Calculated properties

We ran DFT (PBEsol) on Pt3Ag5 (Cmmm) and found that its θ_D from elastic constants is 232.9 K.
When Cu substituting for Al (site 5 of 7) in WAl4 (P1) (1 in 24) is calculated with r2SCAN+rVV10, the density of electronic states g(E) within roughly 0.4 eV on either side of the Fermi level is 0.306 states/eV per atom.
We ran HSE06 hybrid DFT on a Cd-for-Mg substitution (Cd_Mg) (4-fold site) in dimagnesium silicate (Cmc21, #36) (1 in 20) and found that its computed largest energy gap near the Fermi level is 6.190 eV and its computed energy separation between the highest filled and lowest empty states is 6.190 eV. Experiment gives undoped Mg2SiO4 (forsterite, Pnma) a band gap of 7.8 eV.
We ran TM on AgAuLa2Mg4 (Amm2, #38) and found that its computed E_gap is 0.00 eV.
When InGaP2 (Cmmm) is calculated with HSE06 hybrid DFT, the length of lattice vector a is 9.701 Å, the b lattice parameter is 9.839 Å, the c lattice constant is 12.14 Å, the density ρ is 4.240 g/cc, the average distance from each atom to its closest neighbor is 2.417 Å and the mean bond length at the P site for 4-fold coordination is 2.467 Å.
When a nanosheet of MgB2F8 (C2/m, #12) (2 layers) is calculated with rVV10, the cleaving energy is 0.30 J m-2.
We ran HSE06 hybrid DFT on niobia (C2/m, #12) (remark: doubtful: two programs disagree under PBEsol) and found that its c lattice constant is 5.763 Å.
When the (010) surface of CoCuInBi (Pmc21) (16.4 Å film) is calculated with HSE06 hybrid DFT, the density of electronic states g(E) within roughly 0.2 eV on either side of the Fermi level is 0.468 states/eV per atom.
When SnGe2Se2Te (P3m1, #156) is calculated with r2SCAN+SOC, the computed largest energy gap near the Fermi level is 0.255 eV and the computed energy separation between the highest filled and lowest empty states is 0.255 eV.
When an I-for-Te substitution (I_Te) (6-fold site) in Te4O9 (R-3, #148) (1 in 8) is calculated with EV93, the computed largest energy gap near the Fermi level is 1.224 eV and the computed energy separation between the highest filled and lowest empty states is 0.000 eV.
When a Sc-for-Ga substitution (Sc_Ga) in indium gallium zinc oxide (R3m, #160) (1 in 7) is calculated with r2SCAN meta-GGA, the length of lattice vector a is 3.321 Å, the c lattice constant is 25.88 Å, the ⟨d⟩ from the doped site to its 5 NNs is 2.033 Å and the volume change per atom is 1.071 %.
We ran optB88-vdW on a neutral vacancy on the O sublattice (V_O) (6-fold site) in Sn2LaBa3O9 (P-3m1, #164) (30-atom cell, from the pure elements) (remark: doubtful: it includes the strain energy of another functional's geometry) and found that its formation energy E_f is 0.38 eV.